Computed values

Task: estimate the r2SCAN meta-GGA result for the (11-20) surface of CuAuPt2 in P63/mmc (4.1 Å thick film).
Answer: workfunction 4.97 eV

Task: estimate the r2SCAN+SOC result for a Sb atom occupying a Ge lattice site (4-fold site) in NiPt3Ti4Ge4 in P-4m2 (1 out of 16) (remark: doubtful: it includes the strain energy of another functional's geometry).
Answer: substitutional energy 0.79 eV

Q: What does PET-OMat-S (machine-learned potential) give for a neutral Au-on-Rh antisite in RhAu2Bi4 in C2/m (28-atom cell, from the pure elements)?
A: The E_form is 0.31 eV.

Task: estimate the DFT-LDA result for the (1 1 0) surface of CdLi2Ge in Fm-3m (6.7 Å thick film).
Answer: workfunction 4.13 eV

Q: What does r2SCAN meta-GGA give for the (1 1 0) surface of chalcopyrite SnCdSb2 (13.8 Å thick film)?
A: The γ_surf is 0.46 J m⁻².

Task: estimate the AM05 result for a neutral Al-on-As antisite (site 2 of 3) in Al5InN3As3 in Cm (36-atom supercell, elemental reference states) (remark: doubtful: it includes the strain energy of another functional's geometry).
Answer: E_form 2.34 eV

Q: What does r2SCAN meta-GGA give for a Mn atom occupying an Ir lattice site in PdIrLa2 in Fm-3m (1 out of 8)?
A: The substitutional energy is 1.70 eV.

Q: What does PET-OMat-S (machine-learned potential) give for the (0 1 0) surface of NiGeP3 in Cc (10.6 Å thick film)?
A: The γ_surf is 0.74 J m⁻².

Q: What does HSE06 hybrid DFT give for a neutral missing Sn atom in Sn2Zr6O in P4/mnc (36-atom supercell, elemental reference states) (remark: doubtful: it includes the strain energy of another functional's geometry)?
A: The E_form is 4.31 eV.

Q: What does r2SCAN meta-GGA give for Rb substituting for Ba in BaSrGe2 in Pmc21 (1 in 8)?
A: The lattice constant a is 4.216 angstrom, the b-axis length is 6.359 angstrom, the unit-cell parameter c is 9.220 angstrom, the mean dopant–neighbour distance over the 15 closest atoms is 3.811 angstrom and the per-atom volume change ΔV/V0 is 0.415 %.

Q: What does DFT (PBEsol) give for Mo2Nb2TaSi10 in Fmmm?
A: The DOS within ~0.4 eV of EF is 0.287 states/eV per atom, the Voigt–Reuss–Hill shear modulus is 158.3 GPa, the aggregate Young's modulus Y (VRH) is 375.0 GPa, the Poisson's ratio (Hill) is 0.184, the longitudinal sound speed in the polycrystalline material is 7.844 km s⁻¹ and the speed of sound (shear waves, polycrystal) is 4.879 km s⁻¹.

Q: What does TM give for α-tungsten carbide?
A: The DOS within ~0.4 eV of EF is 0.152 states/eV per atom.